## hexagonal GaAuBa in P6₃/mmc, #194
r²SCAN results
atomic volume: 28.5 Å³ per atom

## hexagonal FeCm₄OS₆ in P6₃mc, #186
r²SCAN results
depth of the other spin channel's band edge below the valence band maximum: 0.48 eV
conduction band edge splitting ΔEc between spin channels: 1.27 eV

## alpha-BBO (BaB₂O₄)
r²SCAN results
n-type DOS effective mass: 0.61 mₑ
Nc at 300 K: 1.2e+19 cm^-3
energy offset of the second conduction band from the first: 0.70 eV
mh*: 3.3 mₑ
mh* (DOS): 8.9 mₑ
valence-band effective DOS at 300 K: 6.7e+20 cm^-3

## tetragonal CuPd₄La₂Ge₃ in P4̄m2, #115
r²SCAN results
first-neighbor distance r(Pd–Ge): 2.47 Å
first-neighbor distance r(Pd–Cu): 2.52 Å
first-neighbor distance r(La–Cu): 3.26 Å